With HSE06 hybrid DFT, we obtain for Bi$_{6}$O$_{5}$F$_{8}$ (P1) a calculated bandgap energy of 4.16 eV.
Calculations on CsKTiS$_{3}$ (C2/c) with HSE06 hybrid DFT yield a calculated bandgap energy of 2.37 eV.
With HSE06 hybrid DFT, we obtain for NdCdPO (R-3m) (remark: 4f levels left out) a calculated bandgap energy of 1.93 eV.
Calculations on AgCuI2Br6 (P-1) with HSE06 hybrid DFT yield a calculated bandgap energy of 0.56 eV.
With r2SCAN meta-GGA, we obtain for Ca$_{7}$TiN$_{6}$ (Ibam) a calculated bandgap energy of 1.68 eV.
Calculations on RbLuP$_{2}$O$_{7}$ (P2$_{1}$/c) with HSE06 hybrid DFT yield a calculated bandgap energy of 6.89 eV.
Calculations on OsO2 (P42/mnm) with HSE06 hybrid DFT yield a calculated bandgap energy of 0.00 eV.
With HSE06 hybrid DFT, we obtain for Na$_{4}$CmO$_{4}$ (C2/m) a calculated bandgap energy of 1.79 eV.
With r2SCAN meta-GGA, we obtain for RbSrTaO$_{4}$ (P2$_{1}$/m) a calculated bandgap energy of 4.64 eV.
Calculations on Zr$_{3}$In (Pm-3n) with r2SCAN meta-GGA yield a calculated bandgap energy of 0.00 eV.
Calculations on SrRh2Sb2 (I4/mmm) with r2SCAN meta-GGA yield a calculated bandgap energy of 0.00 eV.
Calculations on Ag1 O4 Se1 (No. 62) with r2SCAN meta-GGA yield a calculated bandgap energy of 0.50 eV.
Calculations on C$_{13}$H$_{16}$AgBrN$_{2}$ (P-1) with HSE06 hybrid DFT yield a calculated bandgap energy of 4.45 eV.
With HSE06 hybrid DFT, we obtain for Ba$_{3}$Bi$_{2}$O (Cmcm) a calculated bandgap energy of 0.00 eV.
With r²SCAN+rVV10, we obtain for LiTl$_{3}$U$_{3}$Se$_{8}$ (R-3m) a calculated bandgap energy of 0.51 eV.
With HSE06 hybrid DFT, we obtain for Er1 Na3 Nd2 Te6 (No. 12) (remark: 4f levels left out) a calculated bandgap energy of 1.73 eV.
With HSE06 hybrid DFT, we obtain for Cs$_{4}$La$_{3}$NpS$_{8}$ (R-3m) a calculated bandgap energy of 1.91 eV.
With HSE06 hybrid DFT, we obtain for Na$_{3}$BN$_{2}$ (P2$_{1}$/c) a calculated bandgap energy of 2.89 eV.
With r2SCAN meta-GGA, we obtain for SrAu2Ge2 (P4/nmm) a calculated bandgap energy of 0.00 eV.
Calculations on Ti$_{2}$Ni$_{2}$SnSb (I-42d) with HSE06 hybrid DFT yield a calculated bandgap energy of 0.00 eV.
Calculations on NaTl$_{2}$NpCl$_{6}$ (C2/m) with HSE06 hybrid DFT yield a calculated bandgap energy of 3.02 eV.
Calculations on MnCr(PO4)2 (P1) with HSE06 hybrid DFT yield a calculated bandgap energy of 2.77 eV.
With r2SCAN meta-GGA, we obtain for TlPdRhF$_{6}$ (P312) a calculated bandgap energy of 1.57 eV.
Calculations on Ni2GaSi3 (C2221) with r2SCAN meta-GGA yield a calculated bandgap energy of 0.00 eV.
With r2SCAN meta-GGA, we obtain for TiNb$_{3}$C$_{4}$ (Cmmm) a calculated bandgap energy of 0.00 eV.
With HSE06 hybrid DFT, we obtain for Sr$_{2}$MnTiO$_{6}$ (P4/mmm) a calculated bandgap energy of 2.34 eV.
With r2SCAN meta-GGA, we obtain for NiIr5Zn6 (Cmmm) a calculated bandgap energy of 0.00 eV.
Calculations on Ag$_{3}$PuCl$_{8}$ (C2/m) with HSE06 hybrid DFT yield a calculated bandgap energy of 0.00 eV.
With HSE06 hybrid DFT, we obtain for Na$_{2}$AsS$_{3}$ (C2/m) a calculated bandgap energy of 3.06 eV.
Calculations on Ba$_{2}$PuTaO$_{6}$ (Fm-3m) with r2SCAN meta-GGA yield a calculated bandgap energy of 0.84 eV.
With GW (G₀W₀@r²SCAN), we obtain for Zn$_{3}$Te$_{2}$Se (Cc) a calculated bandgap energy of 2.49 eV.
Calculations on C$_{13}$H$_{11}$CuN$_{3}$O$_{2}$S (P-1) with HSE06 hybrid DFT yield a calculated bandgap energy of 3.39 eV.